First-principles data

a vacuum-separated ZrO2 (001) slab containing 2 cation planes and constructed from the tetragonal structure (space group P42/nmc) (indexed on a 3.6 × 3.6 × 5.2 Å cell, with 2 H2O taken up on each face per 26 Å² cell) was studied in r2SCAN+rVV10 (remark: not checked against measurements; the film left that phase as it relaxed, and what it became depends on the search), where its excess stress per surface in the direction of the 5.08 Å cell edge (positive values tensile) equals -1.38 N/m, its excess stress per surface transverse to the 5.08 Å cell edge (positive values tensile) equals -2.84 N/m and its per-face excess shear stress magnitude along the 5.08 Å cell vector equals 0.00 N/m.